First-principles data

## amorphous Si73Mg15Y12 oxide
r²SCAN+rVV10 results
remark: a learned potential made the glass; this method failed its lab check; its conductivities tend to be low
κAF(600 K): 1.04 W/(m·K)

## a-Hf18.18La18.18O63.64, Ru at the Hf position, mean over sites
HSE06 results
remark: this method failed its lab check; a learned potential made the glass
(+2/+1) thermodynamic transition level above the valence band edge: 0.62 eV
(+2/+1) thermodynamic transition level below the conduction band edge: 4.72 eV
(+1/0) thermodynamic transition level above the valence band edge: 2.08 eV
(+1/0) thermodynamic transition level below the conduction band edge: 3.25 eV
(0/−1) thermodynamic transition level above the valence band edge: 2.83 eV
(0/−1) thermodynamic transition level below the conduction band edge: 2.50 eV